Simulation summary

We ran r²SCAN+rVV10 on La4Bi2TeSe (#10) and found that its interband imaginary permittivity ε″ at 3 eV is 9.5 and its interband imaginary permittivity ε″ at 5 eV is 8.8. We ran r2SCAN on Pd12PtSb3 (#123) and found that its interband imaginary permittivity ε″ at 0.5 eV is 93, its interband imaginary permittivity ε″ at 0.75 eV is 95, its interband imaginary permittivity ε″ at 1 eV is 72, its interband imaginary permittivity ε″ at 1.25 eV is 45, its interband imaginary permittivity ε″ at 1.5 eV is 34 and its interband imaginary permittivity ε″ at 2 eV is 31. When Ba2Pt4CuAs3 (#115) is calculated with r2SCAN, the interband imaginary permittivity ε″ at 3 eV is 10 and the interband imaginary permittivity ε″ at 5 eV is 6.6. We ran r2SCAN on YGa2Sb (#123) and found that its interband imaginary permittivity ε″ at 3 eV is 14 and its interband imaginary permittivity ε″ at 5 eV is 6.9. We ran r2SCAN on URh2B2C (I4/mmm) and found that its interband imaginary permittivity ε″ at 3 eV is 15 and its interband imaginary permittivity ε″ at 5 eV is 6.3. We ran r2SCAN on Sr3Au2Al9 (#71) and found that its interband imaginary permittivity ε″ at 3 eV is 14 and its interband imaginary permittivity ε″ at 5 eV is 4.5. When Sc2IrPt3Si4 (#115) is calculated with r2SCAN, the interband imaginary permittivity ε″ at 0.5 eV is 27, the interband imaginary permittivity ε″ at 0.75 eV is 13, the interband imaginary permittivity ε″ at 1 eV is 12, the interband imaginary permittivity ε″ at 1.25 eV is 18, the interband imaginary permittivity ε″ at 1.5 eV is 22 and the interband imaginary permittivity ε″ at 2 eV is 16. When Ca2PdAg (#11) is calculated with r2SCAN, the interband imaginary permittivity ε″ at 0.5 eV is 20, the interband imaginary permittivity ε″ at 0.75 eV is 20, the interband imaginary permittivity ε″ at 1 eV is 18, the interband imaginary permittivity ε″ at 1.25 eV is 22, the interband imaginary permittivity ε″ at 1.5 eV is 21 and the interband imaginary permittivity ε″ at 2 eV is 11. We ran r2SCAN on YAuIn2 (#139) and found that its interband imaginary permittivity ε″ at 0.5 eV is 66, its interband imaginary permittivity ε″ at 0.75 eV is 61, its interband imaginary permittivity ε″ at 1 eV is 58, its interband imaginary permittivity ε″ at 1.25 eV is 57, its interband imaginary permittivity ε″ at 1.5 eV is 40 and its interband imaginary permittivity ε″ at 2 eV is 19. When Ca2Zn3Al5 (#115) is calculated with r2SCAN, the interband imaginary permittivity ε″ at 3 eV is 19 and the interband imaginary permittivity ε″ at 5 eV is 4.5. When Ca2Pt5Ag5 (#47) is calculated with r2SCAN, the interband imaginary permittivity ε″ at 3 eV is 10 and the interband imaginary permittivity ε″ at 5 eV is 4.6. When Pd8Ge2Sb (#12) is calculated with r2SCAN, the interband imaginary permittivity ε″ at 0.5 eV is 61, the interband imaginary permittivity ε″ at 0.75 eV is 34, the interband imaginary permittivity ε″ at 1 eV is 27, the interband imaginary permittivity ε″ at 1.25 eV is 23, the interband imaginary permittivity ε″ at 1.5 eV is 21 and the interband imaginary permittivity ε″ at 2 eV is 16.